Computed values

bare Ru(0001), reaction Hf(NEtMe)4 → Hf(NEtMe)3* + NEtMe* (Hf(NEtMe)4 = tetrakis(ethylmethylamido)hafnium) at a full inhibitor layer of trimethoxy(propyl)silane (bound by Si(nPr)(OMe)3 → SiC6H15O3* + ½ H2; 1.9 per nm²), 1.57 nm² cell, gas at 10 Pa / transition-state theory on rev-vdW-DF2//r2SCAN+rVV10 (remark: not checked against measurements; the inhibitors move aside, over an unknown barrier; with estimated vibrations) / common logarithm of the forward reaction rate coefficient (per second, from the adsorbed state) at 250 °C -15.2
OCH$_{3}$-terminated α-cristobalite SiO$_{2}$(101) (4.9 OCH$_{3}$/nm²), reaction SiMe3(NMe2) → SiMe3* + NMe2* (opening one of the surface's Si-O bonds; SiMe3(NMe2) = (dimethylamino)trimethylsilane), A = 1.63 nm², P = 10 Pa / transition-state theory on rev-vdW-DF2//r2SCAN+rVV10 (remark: this method missed its lab check on sticking probabilities; a lower path may exist; a lower, reacted state exists; with estimated vibrations) / common logarithm of the forward reaction rate coefficient (per second, from the adsorbed state) at 250 °C -22.9
amorphous HfO$_{2}$ surface with an OH density of 6.7 nm⁻², reaction [C2H5O]* + Ru(tmm)(CO)3 → [C2H5O]Ru(tmm)(CO)2* + CO (Ru(tmm)(CO)3 = tricarbonyl(trimethylenemethane)ruthenium) at a full inhibitor layer of ethanol (bound by EtOH + OH* → C2H5O* + H2O; 5.9 per nm²), less one molecule per cell,, A = 1.19 nm², P = 10 Pa / transition-state theory on optB88-vdW//r2SCAN+rVV10 (remark: not checked against measurements; a higher saddle may lie on the way; from a constrained structure, not a true saddle; one patch of a glass that a learned potential made; the constraint may raise the top; with estimated vibrations) / common logarithm of the forward reaction rate coefficient (per second, from the adsorbed state) at 250 °C -18.4
pristine Cu(111), reaction [C5H4N]* + Ru(tmm)(CO)3 → [C5H4N]Ru(tmm)(CO)2* + CO (Ru(tmm)(CO)3 = tricarbonyl(trimethylenemethane)ruthenium) at a full inhibitor layer of pyridine (bound by pyridine → C5H4N* + ½ H2; 4.7 per nm²), less one molecule per cell,, A = 1.48 nm², P = 10 Pa / transition-state theory on rev-vdW-DF2//r2SCAN+rVV10 (remark: not checked against measurements; from a constrained structure, not a true saddle; with estimated vibrations) / common logarithm of the forward reaction rate coefficient (per second, from the adsorbed state) at 250 °C -17.4